Calculations on the (11-20) surface of MgCdSSe (P3m1) (4.2 Å film) with r²SCAN (remark: doubtful: it includes the strain energy of another functional's geometry) yield a γ_surf of 0.42 J m⁻².